Simulation summary

Nb1 Ru1 (P4/mmm, No. 123) was studied in WC, where its density of states within about 0.4 eV of the Fermi energy equals 1.112 states/eV per atom.

Fe1 La1 W1 (Imma, No. 74) was studied in r2SCAN, where its density of states within about 0.4 eV of the Fermi energy equals 1.031 states/eV per atom.

Within r2SCAN, ordered Sr0.5Ca0.5NiSnGe2 (Aem2, No. 39) (2/2 superlattice) is found to have a density of states within about 0.4 eV of the Fermi energy of 0.331 states/eV per atom.

Within WC, Pb1 S3 Ti1 (Pm-3m, No. 221) is found to have a density of states within about 0.4 eV of the Fermi energy of 0.321 states/eV per atom.

Within mBEEF, Ca1 Ga7 Mg1 Sr1 (Pmm2, No. 25) (1/1 superlattice) is found to have a density of states within about 0.4 eV of the Fermi energy of 0.248 states/eV per atom.

SrPt3C (P4mm) was studied in r2SCAN, where its density of states within about 0.4 eV of the Fermi energy equals 0.202 states/eV per atom.

LaIrPdSb2 (P4/nmm) was studied in LDA (VWN), where its density of states within about 0.4 eV of the Fermi energy equals 0.452 states/eV per atom.

Within HSE06, Ir2 Li1 Si1 (Fm-3m, No. 225) is found to have a density of states within about 0.4 eV of the Fermi energy of 0.178 states/eV per atom, a VRH shear modulus G of 150.3 GPa, a VRH-averaged elastic modulus E of 378.7 GPa, an elastic stiffness coefficient c11 of 515.9 GPa, an elastic stiffness coefficient c12 of 135.7 GPa and an elastic stiffness coefficient c44 of 128.4 GPa.